Calculated properties

Si(110), with one F on each top Si atom, etch step (*Si)SiF3 + H2O(g) → *SiH + SiF3(OH)(g) (H2O breaking the last Si-Si back bond; once the site has reacted with 2 F2), 1.25 nm² cell; transition-state theory on HSE06-D3(BJ)//r²SCAN+rVV10 with a ωB97M-V cluster correction (remark: r2SCAN+rVV10 missed its lab check on barriers); decadic logarithm of the barrier-crossing frequency per vacant site in s⁻¹ from the gas at 1 Torr and 25 °C -11.5; decadic logarithm of the barrier-crossing frequency per vacant site in s⁻¹ from the gas at 1 Torr and 250 °C -6.1; decadic logarithm of the barrier-crossing frequency per vacant site in s⁻¹ from the gas at 1 Torr and 600 °C -3.2; log₁₀[k(25 °C)/s⁻¹] for reaction from the adsorbed complex -6.0; log₁₀[k(250 °C)/s⁻¹] for reaction from the adsorbed complex 0.5
reaction ZrCp2Cl2* + SiH3* → ZrCp2Cl* + SiH3Cl* on Si-terminated ZrSi2(021) (axes c < a < b); rev-vdW-DF2 (remark: this method puts whole depositions too far uphill); reaction energy for separately adsorbed reactants and products 1.20 eV
the reaction Pt(CH3)2(CO)2* → Pt(CH3)2(CO)* + CO* on Si-terminated PtSi(011) (axes b < a < c) precovered with 5.7 I per nm², 1.58 nm² cell; r²SCAN+rVV10//rev-vdW-DF2 (remark: the same calculation in rev-vdW-DF2 missed its lab check on clean surfaces' barriers; the barrier may be too high, as the path starts above the reactants' lowest state; no saddle was found on the path); maximum energy along the proposed reaction path, relative to the gas-phase reactant 0.46 eV
hydroxylated α-Al2O3(0001), with 15.3 bridging OH per nm², O atom (in a molecule with no bond to the surface; bonded to C and Ir; one of 6 alike) of intact adsorbed Ir(acac)3, coverage 0.73 per nm²; PBEsol ΔSCF on r²SCAN+rVV10 geometries (remark: not checked against measurements); core-level O 1s binding-energy shift (relative to O bonded to C and Ir in gaseous Ir(acac)3) -0.49 eV
(101) surface of α-cristobalite SiO2 with 4.9 Q³ silanols/nm², band of the antisymmetric C-H stretch of CH3 bonded to C (2 modes per cell) at the reacting site before the step O-Ru(EtCp)* + N2H4 → O-Ru(NHNH2)* + EtCpH (earlier: Ru(EtCp)(dmpd) binds at O-H and loses dmpd as Hdmpd; dmpd = 2,4-dimethylpentadienyl), supercell cross-section 1.6 nm²; r²SCAN+rVV10 (remark: such values missed their lab check in r2SCAN+rVV10); intensity-weighted average harmonic wavenumber 3103 cm⁻¹; Morse-corrected vibrational frequency 2975 cm⁻¹; harmonic vibrational frequency upon H-to-D isotopic substitution 2298 cm⁻¹
hydroxylated monoclinic ZrO2(-111) surface (4.5 bridging OH/nm²), N atom (bonded to 3 C; one of 2 alike) of intact adsorbed 1,3-dimethylimidazol-2-ylidene, surface coverage 0.75 nm⁻²; PBEsol ΔSCF on r²SCAN+rVV10 geometries (remark: its lab check passed, but had no case like this; a bond of the surface opens); BE(N 1s) relative to E_vac of the surface prior to adsorption (single-line experimental calibration) 405.90 eV
Ge, Cd substitutional (CdGe), ground-state structure at each charge state q; DD-r²SCAN; relaxation volume in charge state 0 10.9 Å^3; rate of change of formation energy with (001) in-plane biaxial tensile strain at charge 0 -65 meV/%; strain derivative of the defect formation energy for uniaxial stress along [110] (tensile strain positive), charge state 0, minimum over defect orientations -58 meV/%; strain derivative of the defect formation energy for uniaxial stress along [110] (tensile strain positive), charge state 0, maximum over defect orientations -6 meV/%
MoSi2 [I4/mmm], cleavage through a sheet of Fe on Mo sites in the (001) plane, C11b structure, 2.44 Fe per nm² or 1 per 4 primitive cells of the plane, neutral cell, cut between atomic planes 1.33 Å apart, with Si outermost on both sides; DFT-r2SCAN; unrelaxed E_sep (opening δ = 0.25 Å) 0.379 J/m^2; unrelaxed E_sep (opening δ = 0.45 Å) 0.978 J/m^2; unrelaxed E_sep (opening δ = 0.56 Å) 1.341 J/m^2; unrelaxed E_sep (opening δ = 0.65 Å) 1.638 J/m^2; unrelaxed E_sep (opening δ = 0.9 Å) 2.417 J/m^2; unrelaxed E_sep (opening δ = 1.4 Å) 3.568 J/m^2
near-interface Si vacancy in SiO2/Si0.75Ge0.25(001) with the Si0.75Ge0.25 strained to match Si, at a depth of 3.5 Å in the Si0.75Ge0.25 from interface 1, with 1 Ge + 3 Si as nearest neighbors; DFT-r2SCAN (remark: one site in one model; a nearby site is lower; a lower state of another sort isn't counted; includes a wider rearrangement of the stack; not converged with the cell's size; the same calculation in HSE06 missed its lab check); Hubbard U of the defect level, U_eff, with q = 0 as the middle charge state 0.69 eV; Hubbard U of the defect level, U_eff, with q = -1 as the middle charge state 0.31 eV
beta-Ga2O3 [C2/m], Fe on Ga's site next to Li on Ga's site, charge -1, spin 2, on the Ga site with 4 O at a mean 1.84 Å and the Ga site with 6 O at a mean 2.00 Å, about C1 symmetry, nucleus: Fe with 6 O at 1.70 to 2.12 Å, part of the defect and with the most spin; r²SCAN on HSE06 geometries; net spin within the atom's Voronoi cell 3.349 electrons
GaAs(110) (clean surface), C atom (bonded to 3 H and Ga; C-Ga 2.01 Å; one of 2 alike) of intact adsorbed GaMe3, surface coverage 0.74 nm⁻²; r²SCAN+rVV10 (remark: at best metastable, as a reacted form is lower); shortest C–H bond length 1.09 Å; longest C-H bond distance 1.10 Å; vertical distance above the highest heavy atom of the adsorbate-free surface 1.7 Å
uncharged aqueous species [Hg(C2H3O2)2(H2O)2], distorted seesaw, singlet, ligand bound by 2 carboxyl O; ligand, in any protonation state: acetate; ωB97M-V/SMD//B3LYP-D4 with no outer waters; min. Wiberg BO for Hg–O(carboxyl) 0.34; highest Wiberg bond index for coordination of the ligand's carboxyl oxygen to mercury 0.35; Hg–O(water) Wiberg bond order 0.04